SiMe3Cl adsorbed on bare AlN(10-10), coverage 1.08 per nm², intact by r2SCAN+rVV10 (remark: at best metastable, as a reacted form is lower in r2SCAN+rVV10) -> slab deformation energy 0.10 eV, deformation energy of the adsorbate 0.10 eV, interaction energy between the deformed adsorbate and the deformed surface -1.24 eV, nonlocal correlation contribution to the adsorption energy (dispersion) -0.35 eV
Hf(OEt)4 adsorbed on amorphous SiO2 with 4.1 F per nm², coverage 0.69 per nm², intact by r2SCAN+rVV10 (remark: one small patch, and a learned potential made the glass; the surface is metastable, as it has a lower form) -> slab deformation energy 2.38 eV, deformation energy of the adsorbate 0.97 eV, interaction energy between the deformed adsorbate and the deformed surface -4.81 eV, nonlocal correlation contribution to the adsorption energy (dispersion) -0.87 eV
AlMe3 adsorbed on aminated monoclinic HfO2(001), with 3.8 bridging NH2 and 3.8 bridging OH per nm², coverage 0.95 per nm², intact by r2SCAN+rVV10 (remark: the surface is metastable, as it has a lower form) -> slab deformation energy 0.26 eV, deformation energy of the adsorbate 0.61 eV, interaction energy between the deformed adsorbate and the deformed surface -2.50 eV, nonlocal correlation contribution to the adsorption energy (dispersion) -0.44 eV
CoCp2 adsorbed on hydroxylated monoclinic ZrO2(-111), with 4.5 bridging OH per nm², coverage 0.75 per nm², intact by r2SCAN+rVV10 -> slab deformation energy 0.09 eV, deformation energy of the adsorbate 0.03 eV, interaction energy between the deformed adsorbate and the deformed surface -1.06 eV, nonlocal correlation contribution to the adsorption energy (dispersion) -0.48 eV
SiHCl3 adsorption complex on fully NH-terminated TiN(111), the NH sitting in the following N layer positions, coverage 1.08 per nm², intact by r2SCAN+rVV10 (remark: an idealized termination) -> slab deformation energy 0.00 eV, deformation energy of the adsorbate 0.00 eV, interaction energy between the deformed adsorbate and the deformed surface -0.39 eV, nonlocal correlation contribution to the adsorption energy (dispersion) -0.31 eV, change in zero-point energy upon adsorption 0.01 eV, highest-frequency harmonic mode of the adsorbate 2297 cm^-1
benzaldehyde adsorbed on hydroxylated α-Al2O3(0001), with 15.3 bridging OH per nm², coverage 0.73 per nm², intact by r2SCAN+rVV10 -> slab deformation energy 0.08 eV, deformation energy of the adsorbate 0.01 eV, interaction energy between the deformed adsorbate and the deformed surface -0.95 eV, nonlocal correlation contribution to the adsorption energy (dispersion) -0.43 eV
HfBr4 adsorbed on hydroxylated anatase TiO2(001), with 4.7 terminal OH per nm², coverage 0.78 per nm², intact by r2SCAN+rVV10 (remark: distant slab atoms move, so it may depend on the cell's size; the real surface's reconstruction is left out) -> slab deformation energy 5.06 eV, deformation energy of the adsorbate 5.72 eV, interaction energy between the deformed adsorbate and the deformed surface -12.56 eV, nonlocal correlation contribution to the adsorption energy (dispersion) -0.95 eV, change in zero-point energy upon adsorption 0.03 eV, highest-frequency harmonic mode of the adsorbate 167 cm^-1
Si2H6 at the OH-terminated 4H-SiC(0001) surface, one OH per topmost Si, coverage 1.02 per nm², intact by r2SCAN+rVV10 (remark: an idealized termination) -> slab deformation energy 0.01 eV, deformation energy of the adsorbate 0.05 eV, interaction energy between the deformed adsorbate and the deformed surface -0.35 eV, nonlocal correlation contribution to the adsorption energy (dispersion) -0.22 eV
tricarbonyl(2,3-dimethylbutadiene)ruthenium adsorbed on Si(100)-(2×1), with one OH and one H on each dimer, and every OH on the same side of the row, coverage 0.85 per nm², intact by r2SCAN+rVV10 -> slab deformation energy 0.10 eV, deformation energy of the adsorbate 0.01 eV, interaction energy between the deformed adsorbate and the deformed surface -0.78 eV, nonlocal correlation contribution to the adsorption energy (dispersion) -0.46 eV
HfCp2Me2 adsorbed on Ru(0001), with a quarter layer of O in hcp hollows (2×2), coverage 0.99 per nm², intact by r2SCAN+rVV10 (remark: at best metastable, as a reacted form is lower in r2SCAN+rVV10) -> slab deformation energy 0.04 eV, deformation energy of the adsorbate 1.32 eV, interaction energy between the deformed adsorbate and the deformed surface -3.09 eV, nonlocal correlation contribution to the adsorption energy (dispersion) -0.80 eV
adsorbed H2O2 on hydroxylated bixbyite-type Y2O3(111), 3.1 bridging OH/nm², coverage 0.52 per nm², intact by r2SCAN+rVV10 (remark: at best metastable, as a reacted form is lower in r2SCAN+rVV10; a bond of the surface opens) -> slab deformation energy 0.25 eV, deformation energy of the adsorbate 0.16 eV, interaction energy between the deformed adsorbate and the deformed surface -1.91 eV, nonlocal correlation contribution to the adsorption energy (dispersion) -0.16 eV, change in zero-point energy upon adsorption 0.05 eV, highest-frequency harmonic mode of the adsorbate 2819 cm^-1
InMe3 adsorbed on bare Cu(111), coverage 1.14 per nm², intact by r2SCAN+rVV10 (remark: at best metastable, as a reacted form is lower in r2SCAN+rVV10) -> slab deformation energy 0.01 eV, deformation energy of the adsorbate 0.31 eV, interaction energy between the deformed adsorbate and the deformed surface -1.46 eV, nonlocal correlation contribution to the adsorption energy (dispersion) -0.53 eV
SiMe3(NMe2) adsorbed on bare InP(110), coverage 0.68 per nm², intact by r2SCAN+rVV10 -> slab deformation energy 0.23 eV, deformation energy of the adsorbate 0.20 eV, interaction energy between the deformed adsorbate and the deformed surface -1.60 eV, nonlocal correlation contribution to the adsorption energy (dispersion) -0.46 eV
butanal adsorbed on amorphous Si3N4 with 4.3 NH2 and 4.3 NH per nm², coverage 0.86 per nm², intact by r2SCAN+rVV10 (remark: one small patch, and a learned potential made the glass; the surface is metastable, as it has a lower form; at best metastable, as a reacted form is lower in r2SCAN+rVV10) -> slab deformation energy 1.45 eV, deformation energy of the adsorbate 1.88 eV, interaction energy between the deformed adsorbate and the deformed surface -4.13 eV, nonlocal correlation contribution to the adsorption energy (dispersion) -0.38 eV
C2H4 adsorbed on bare rutile SnO2(110), coverage 0.78 per nm², intact by r2SCAN+rVV10 -> slab deformation energy 1.29 eV, deformation energy of the adsorbate 2.61 eV, interaction energy between the deformed adsorbate and the deformed surface -5.59 eV, nonlocal correlation contribution to the adsorption energy (dispersion) -0.27 eV, change in zero-point energy upon adsorption 0.14 eV, highest-frequency harmonic mode of the adsorbate 3112 cm^-1
Zr(NEtMe)4 adsorbed on amorphous InGaZnO4 with 6.9 OH per nm², coverage 0.43 per nm², intact by r2SCAN+rVV10 (remark: one small patch, and a learned potential made the glass; the surface is metastable, as it has a lower form; at best metastable, as a reacted form is lower in r2SCAN+rVV10) -> slab deformation energy 1.44 eV, deformation energy of the adsorbate 1.44 eV, interaction energy between the deformed adsorbate and the deformed surface -5.20 eV, nonlocal correlation contribution to the adsorption energy (dispersion) -1.05 eV
SiH4 on the fluorinated β-Ga2O3(010) surface carrying 2.9 terminal and 8.7 bridging F atoms per nm², coverage 0.73 per nm², intact by r2SCAN+rVV10 (remark: the surface is metastable, as it has a lower form) -> slab deformation energy 0.18 eV, deformation energy of the adsorbate 0.07 eV, interaction energy between the deformed adsorbate and the deformed surface -0.89 eV, nonlocal correlation contribution to the adsorption energy (dispersion) -0.17 eV, change in zero-point energy upon adsorption 0.08 eV, highest-frequency harmonic mode of the adsorbate 2309 cm^-1
NH3 on Si0.5Ge0.5(100) with Si–OH and Ge–H on every dimer, arranged on alternate sides of the row, coverage 0.82 per nm², intact by r2SCAN+rVV10 (remark: one random arrangement of the alloy) -> slab deformation energy 0.10 eV, deformation energy of the adsorbate 0.00 eV, interaction energy between the deformed adsorbate and the deformed surface -0.80 eV, nonlocal correlation contribution to the adsorption energy (dispersion) -0.10 eV, change in zero-point energy upon adsorption 0.09 eV, highest-frequency harmonic mode of the adsorbate 3581 cm^-1
C2H6 adsorbed on bare W(110), coverage 0.88 per nm², intact by r2SCAN+rVV10 -> slab deformation energy 0.01 eV, deformation energy of the adsorbate 0.02 eV, interaction energy between the deformed adsorbate and the deformed surface -0.35 eV, nonlocal correlation contribution to the adsorption energy (dispersion) -0.24 eV
MoCl5 adsorbate on a substrate-free MoS2 monolayer, coverage 0.72 per nm², intact by r2SCAN+rVV10 -> slab deformation energy 0.00 eV, deformation energy of the adsorbate 0.00 eV, interaction energy between the deformed adsorbate and the deformed surface -0.49 eV, nonlocal correlation contribution to the adsorption energy (dispersion) -0.37 eV, change in zero-point energy upon adsorption 0.01 eV, highest-frequency harmonic mode of the adsorbate 440 cm^-1
adsorbed HCl on clean InAs(110), coverage 0.64 per nm², intact by r2SCAN+rVV10 -> slab deformation energy 0.10 eV, deformation energy of the adsorbate 0.17 eV, interaction energy between the deformed adsorbate and the deformed surface -0.84 eV, nonlocal correlation contribution to the adsorption energy (dispersion) -0.13 eV, change in zero-point energy upon adsorption 0.01 eV, highest-frequency harmonic mode of the adsorbate 1572 cm^-1